When MgC2 (P42/mnm) is calculated with diffusion Monte Carlo on cohesion (with LDA's fixed nodes, against r2SCAN+rVV10), the ΔE_coh (DMC − DFT) is -0.10 eV/atom.
When Mg3MnO4 (R-3m) is calculated with r²SCAN, the volume per atom is 9.7 Å³/atom.
We ran derived from the RPA on formation and cohesion (on r2SCAN's orbitals) on ordered In0.5Al0.5SiS3 (R3) and found that its ΔEf per S atom (RPA) is -1.40 eV.
When Cr2CAs (R-3m) is calculated with r²SCAN, the compression modulus is 167 GPa.
We ran r²SCAN on the (10-10) facet of Sc2BiTe (P63/mmc) and found that its surface formation energy is 0.67 J m⁻².
We ran r²SCAN on Hf4Os3Au (Im-3m) and found that its formation energy per atom is -0.62 eV/atom.
When Ba2NiThO6 (Fm-3m) (compare: mixture) is calculated with RPBE against the same mixture, the energy above the competing-phase mixture (RPBE) is 91 meV per atom.
When CuPtSe2 (P21/m) is calculated with r2SCAN+rVV10, the formation energy per atom is -0.31 eV/atom.